tetragonal Ti4NbN5 [I4/mmm]
functional: MACE-MPA-0 (machine-learned potential)
c44: 106.6 GPa
Poisson's ratio (Voigt–Reuss–Hill average): 0.260
longitudinal sound speed in the polycrystalline material: 8.691 km/s
speed of sound (shear waves, polycrystal): 4.948 km/s
elastic Debye temperature θD: 764.0 K

trigonal TiSiC2 [P3m1], uniaxially strained by -2.4% along [11-20], zero transverse strain
functional: PET-OMat-S+D3(BJ) (machine-learned potential)
E_strain: 7.356 meV/atom
stress along the uniaxial loading direction (positive for tension): -8.640 GPa

orthorhombic Hf2Si2Ge3C [Fmm2]
functional: PBE
total DOS at the Fermi energy: 0.463 states/eV per atom

B2 NiAl, -1.6% isotropic strain within the (110) plane
functional: WC
density of states within about 0.2 eV of the Fermi energy: 0.404 states/eV per atom
Fermi velocity averaged over the Fermi surface: 7.422 10⁵ m/s